1. PdTa₃ in Pm3̄n, #223: PBEsol formation enthalpy -0.2 eV per atom
2. tetragonal CdCu₂GeSe₄: r2SCAN formation enthalpy -0.4 eV per atom
3. Ni₄BaO₈ in R3̄m, #166: r2SCAN formation enthalpy -1.4 eV per atom
4. CuAuZn₂ in P4/mmm, #123: r2SCAN+D3(BJ) formation enthalpy -0.2 eV per atom
5. ZrLiNaF₆ in P312, #149: r2SCAN+D3(BJ) formation enthalpy -3.7 eV per atom
6. In₄NSb₃ in Pmm2, #25: GAM formation enthalpy 0.2 eV per atom
7. hexagonal La₂O₃ in P3̄m1, #164: BEEF-vdW formation enthalpy -3.5 eV per atom; vs experimental value: formation enthalpy -1793.7 kJ/mol, or -3.7181 eV/atom (A-type hexagonal)
8. CdAg₂SiSe₃Te in Cm, #8: LDA (remark: doubtful: it includes the strain energy of another functional's geometry) formation enthalpy -0.2 eV per atom
9. InRu₂Fe in R3̄m, #166: r2SCAN formation enthalpy 0.1 eV per atom
10. CdPb₆Se₇ in I4/mmm, #139: HSE06 formation enthalpy -0.6 eV per atom
11. HgK₂SiSSe₃ in Cm, #8: PBEsol+D3(BJ) (remark: doubtful: it includes the strain energy of another functional's geometry) formation enthalpy -0.7 eV per atom
12. AlNb₂HfC₄ in Pmmm, #47: PET-OMAD-S (machine-learned potential) formation enthalpy -0.5 eV per atom
13. Zn₃PdNi₂Rh₃Al₃ in Imm2, #44: PBEsol formation enthalpy -0.7 eV per atom
14. CuZnIrTi in F4̄3m, #216: r2SCAN formation enthalpy -0.3 eV per atom
15. MgP₄ in P2₁/c, #14: PBEsol formation enthalpy -0.3 eV per atom
16. Ru₂CaGeAs in I4mm, #107: PET-OMat-S (machine-learned potential) formation enthalpy -0.6 eV per atom